DFT results

Formula & Symmetry & Theory & Mixing enthalpy with respect to I-42d CdSnBi$_2$ and I-42d CdSnSb$_2$ [meV atom⁻¹] \\
\hline
Cd$_2$Sn$_2$BiSb$_3$ & C2, monoclinic & PBEsol & -0.013 \\